{"formula": "orthorhombic Sn3GeO8", "sg": "Immm", "xc": "PBEsol", "average distance d_avg from Ge to the 6 nearest atoms [Å]": 1.935}